Simulation summary

compound & space group & system & method & result \\
\hline
wurtzite GaN & P63mc & As on N's site next to a vacancy of N, charge 0, spin 1/2, about Cs symmetry, nucleus: Ga with 2 N at 1.96 to 1.97 Å, 1 As at 2.31 Å and 1 Ga at 2.61 Å, 3.15 Å from the atom with the most spin & HSE06 & quadrupole coupling eQVzz/h of ⁶⁹Ga 13.9 MHz; field-gradient asymmetry η 0.05; net spin on the atom (in its Voronoi cell) 0.143 electrons; net s spin on the atom (in its PAW sphere) 0.054 electrons; net p spin on the atom (in its PAW sphere) 0.049 electrons; net d spin on the atom (in its PAW sphere) 0.007 electrons \\
β-Ga2O3 & C2/m & W on Ga's site, charge +2, spin 1/2, on the Ga site with 6 O at a mean 2.00 Å, about Cs symmetry, nucleus: Ga with 4 O at 1.81 to 1.93 Å, 3.4 Å from the atom with the most spin & PBEsol on HSE06 geometries & quadrupole coupling eQVzz/h of ⁶⁹Ga 31.4 MHz; net spin on the atom (in its Voronoi cell) 0.001 electrons \\